Simulation summary

Compound; Symmetry; Method; Magnetization M [μB per atom]
As2 Co1 O6; No. 162; optPBE-vdW; 0.33
CoNi3Cu4; P4mm; DFT (LDA); 0.40
Sc2MnCuGe4; Amm2; PBEsol+SOC; 0.14
B2 Ce2 Ir1 Rh5; No. 139; optPBE-vdW; 0.03